{"formula": "Cd8TeSe4S3", "sg": "P3m1", "xc": "PBEsol", "calculated band gap [eV]": 0.64}
{"formula": "cubic KBaCoH₆", "sg": "F4̄3m", "case": "Ag incorporated on the K sublattice (Ag_K), 1 in 8", "xc": "PBEsol", "calculated widest gap near the Fermi level [eV]": 1.578, "calculated gap between filled and empty levels [eV]": 1.578}
{"formula": "orthorhombic Ca₂CdSb₂(001) surface", "sg": "Pnma", "case": "8.7 Å film", "xc": "r2SCAN", "ionization potential [eV]": 3.33}
{"formula": "YAl3O6", "sg": "C2/c", "xc": "r2SCAN", "volume [Å³ per atom]": 10.7}
{"formula": "tetragonal CaAg₂SnS₄(100) surface", "sg": "I4̄2m", "case": "6.1 Å film", "xc": "optB88-vdW", "electron affinity [eV]": 4.12}
{"formula": "triclinic In₂Te₅", "sg": "P1", "case": "Si incorporated on the In sublattice (Si_In) (site 2 of 2), 1 in 8", "xc": "rVV10", "calculated widest gap near the Fermi level [eV]": 0.371, "calculated gap between filled and empty levels [eV]": 0.000}
{"formula": "rhombohedral Co₃Cu₃Te₈", "sg": "R3̄m", "case": "neutral Cu antisite on the Te site (Cu_Te) (next to 2 Co and 2 Cu), 28-atom cell, from the pure elements", "xc": "r2SCAN", "formation energy [eV]": 2.20}
{"formula": "tetragonal MgLa₂Zn₃Al₄", "sg": "P4̄m2", "xc": "r²SCAN+SOC", "density of states within about 0.4 eV of the Fermi level [states/eV per atom]": 0.312}